When an As dopant on an O site (As$_\text{O}$) (site 1 of 2) in nine-layer rhombohedral barium ruthenate (1/18 substitution) is calculated with DFT-r2SCAN (remark: doubtful: this method may have relaxed the cell to another structure than the given one), the density of states N(E) averaged over approximately E$_{F}$ ± 0.4 eV is 0.580 states/eV per atom.
When Mo$_{2}$V$_{3}$Co (R-3m) is calculated with DFT-PBEsol, the formation enthalpy is -0.02 eV atom⁻¹.
When Au substituting for Cu in CaCu2O3 (Pmmn) (1 in 16) is calculated with DFT-HSE06 (remark: doubtful: the cells may differ in a second way, such as a distortion that only some of them made, so their differences needn't come from the stated change), the density of states N(E) averaged over approximately E$_{F}$ ± 0.4 eV is 0.124 states/eV per atom.
When a (010) slab of Li$_{2}$TaO$_{3}$ (C2/m) (4.4 Å thin film) is calculated with DFT-r2SCAN, the surface energy per unit area is 2.09 J/m^2.
We ran r²SCAN+SOC on the neutral Pt vacancy (V$_\text{Pt}$) (next to 12 Mo) in WMo$_{8}$Pt$_{3}$ (P2/m) (calculated in a cell of 24 atoms) and found that its density of states N(E) averaged over approximately E$_{F}$ ± 0.4 eV is 0.866 states/eV per atom.
We ran rev-vdW-DF2 on a freestanding sheet of manganese(II) bromide (P6$_{3}$mc) (thickness 1 layer) and found that its largest local magnetic moment (spin contribution) is 4.406 μB, its spin-orbit-induced magnetic anisotropy energy (positive for an easy axis) is 0.015 meV atom⁻¹, its MAE per unit area of the film (positive for easy axis) is 0.058 mJ/m² and its orbital part of the moment on the most strongly magnetic element is 0.011 μB.
When a (11-20) slab of NiAs-type IrSb (6.0 Å thin film) is calculated with DFT-HSE06, the density of states N(E) averaged over approximately E$_{F}$ ± 0.2 eV is 0.575 states/eV per atom.
When Mg$_{2}$Y$_{3}$Au$_{3}$Zn (Amm2) is calculated with DFT-PBEsol, the computed VBM–CBM gap is 0.00 eV.
We ran DFT-HSE06 on a neutral Pb-on-Na antisite (Pb$_\text{Na}$) (site 2 of 2) in Na$_{2}$PbCdCl$_{6}$ (R3) (pure-element reservoirs, 30-atom supercell) (remark: doubtful: it includes the strain energy of another functional's geometry) and found that its formation energy E$_{f}$ is 3.83 eV.
We ran r²SCAN+rVV10 on a Cr dopant on a Cd site (Cr$_\text{Cd}$) in zinc-blende cadmium sulfide (1/16 substitution) and found that its net spin magnetic moment per cell is 4 μB and its largest local magnetic moment (spin contribution) is 3.486 μB.
We ran EAM (force field) on Co3Pt4Cu (P4/mmm) and found that its compression modulus is 225 GPa.
When a (100) slab of ordered Zr$_{0.25}$Ti$_{0.75}$N (I4/mmm) (6.5 Å thin film) is calculated with r²SCAN+rVV10, the surface energy per unit area is 1.70 J/m^2.
When ScBN$_{2}$ (C2/m) is calculated with DFT-r2SCAN (remark: doubtful: the gap is so narrow that the bands may be crossed or inverted), the computed smallest direct gap is 0.149 eV.
We ran PET-OMat-S+D3(BJ) (machine-learned potential) on a freestanding sheet of AuInTe$_{2}$ (Pccm) (thickness 1 layer) and found that its formation enthalpy is 0.00 eV atom⁻¹.
When a (101) slab of CoAuSn$_{4}$ (P4/mmm) (11.1 Å thin film) is calculated with DFT-HSE06, the computed VBM–CBM gap is 0.00 eV.
When an Al dopant on a Ge site (Al$_\text{Ge}$) in Nb$_{4}$GeC$_{2}$Sb (P-6m2) (1/4 substitution) is calculated with DFT-r2SCAN, the substitution energy E$_{sub}$ is 0.52 eV.